compound  space group  system  method  remark  result
F_i in a-In-Ga-Zn-O (In:Ga:Zn = 2:1:3)  -  site where it relaxes to a fluoride ion in the -1 charge state, d(F–Zn) = 2.08, 2.08, 2.37 Å, E$_F$ = E$_C$, μ_F = ½E(F$_2$)  HSE06 (relaxed in HSE06)  a learned potential made the glass; not checked against measurements; one site in one model  formation energy (charge -1) -2.76 eV
C atom adsorbed on Rh(111) at a C precoverage of 4.0 nm⁻²  -  lateral cell area: 1.01 nm²  RPBE//rev-vdW-DF2  the same calculation in rev-vdW-DF2 missed its lab check on clean surfaces  formation energy (against CH4(g) and H2(g)) 2.36 eV; change in adsorption energy from the clean surface (positive if weaker) 0.60 eV
gas-phase EI fragmentation pathway Co(SiCl$_3$)(CO)$_2$ + e⁻ → [Co(CO)$_2$]⁺ + SiCl$_3$ + 2e⁻  -  -  ωB97M-V//ωB97X-D3(BJ)  not checked against measurements; a ground state's spin is unsure  thermochemical threshold energy at 0 K 8.96 eV
amorphous ternary oxide containing indium and zinc in a mole ratio of 1 to 3  -  O atom (bonded to 1 In and 3 Zn; to 2 In and 2 Zn without the defect; 2.40 Å from the defect) at an O vacancy holding one H (charge +1; as H on metal; the missing O was bonded to 1 In and 3 Zn; nearest metals In at 1.9 Å, Zn at 2.0 Å, Zn at 2.0 Å, Zn at 2.3 Å and Zn at 3.4 Å)  LAK on r2SCAN geometries  such values missed their lab check; a learned potential made the glass; includes a lasting rearrangement of the glass  quadrupole coupling C_Q of ¹⁷O -1.26 MHz
wurtzite gallium mononitride  P6$_3$mc, #186  Ru$_{\mathrm{Ga}}$ defect, net magnetization 3 μB (q = 0), 4 μB (q = -1), metastable geometry for q = 0  DD-r2SCAN  a lower electronic state was found; the spin is unsure; the carrier changes its orbital on the way; from an extrapolated curve; such barriers missed their lab check, and real ones can be far lower  classical capture barrier from the configuration-coordinate curves (electron capture at charge 0) 0.00 eV
a-MoO$_3$ with 4.1 OH/nm² (Mo native oxide model)  -  reaction EtOH → OEt* + H* (by O-H scission; EtOH = ethanol), cell footprint 1.46 nm², gas pressure set to 10 Pa  transition-state theory on rev-vdW-DF2//r2SCAN+rVV10  this method missed its lab check on sticking probabilities; a lower path may exist; one patch of a glass that a learned potential made; with estimated vibrations  log10 of the rate constant of the reaction from the adsorbed state in s⁻¹ (250 °C) 1.8
gas-phase reaction SbH2(iPr) → SbH2 + iPr  -  -  a collision-limit estimate on ωB97M-V//PBE0-D3(BJ)  not checked against measurements  log10 of an upper bound on the high-pressure rate constant in s⁻¹ (200 °C) -4.3; log10 of an upper bound on the high-pressure rate constant in s⁻¹ (300 °C) -0.3; log10 of an upper bound on the high-pressure rate constant in s⁻¹ (400 °C) 2.4
cleavage of bromine from surface-bound SiBrCH3, with SiCH3 and Br both staying adsorbed, on Mo3Si(110) terminated by silicon  -  -  optB88-vdW//rev-vdW-DF2  not checked against measurements  reaction energy (each species adsorbed separately) -0.03 eV
amorphous ternary oxide containing indium and gallium in a mole ratio of 1 to 1  -  O atom (bonded to 2 In and 1 Ga; 3.41 Å from the defect) at an O vacancy (charge +2; the missing O was bonded to 1 In and 2 Ga; nearest metals Ga at 2.3 Å, Ga at 2.3 Å, Ga at 2.6 Å, Ga at 2.8 Å and In at 3.1 Å)  r2SCAN  such values missed their lab check; a learned potential made the glass  quadrupole coupling C_Q of ¹⁷O 6.01 MHz; field-gradient asymmetry η 0.22
a free-standing (101) film of 6 cation layers cut from rutile (P42/mnm) TiO2  -  2×1 cell, with 5 H2O taken up on each face per 50 Å² cell  r2SCAN on r2SCAN+rVV10 geometries  not checked against measurements; these methods wrongly put other TiO2 phases below rutile  energy relative to the bulk rutile (P42/mnm) phase and free H2O at 0 K -138.0 meV per cation
amorphous In-Ga-Zn oxide (In:Ga:Zn = 4:2:3)  -  O atom (bonded to 3 In and 1 Ga; 3.34 Å from the defect) at interstitial H (charge -1; as a hydroxyl; nearest metals In at 2.6 Å, In at 2.8 Å, Zn at 2.8 Å, In at 2.9 Å and Zn at 3.0 Å)  r2SCAN  not checked against measurements; a learned potential made the glass; it may ionize in a larger cell; metals trap two of the electrons, and in HSE06 such forms are almost never as stable as charge +1; without the cell's charged background, about 0.2 eV higher per unit of positive charge; with the core hole its sign may differ  initial-state O 1s binding-energy shift (relative to its element's mean in the defect-free film) -0.24 eV; initial-state O 1s binding-energy shift (relative to the same atom without the defect) -0.36 eV
Al(OH)$_2$⁻ formation by electron attachment to gas-phase AlH(OH)$_2$ with loss of a neutral hydrogen atom  -  -  ωB97M-V//ωB97X-D3(BJ)  not checked against measurements  thermochemical threshold energy at 0 K 2.23 eV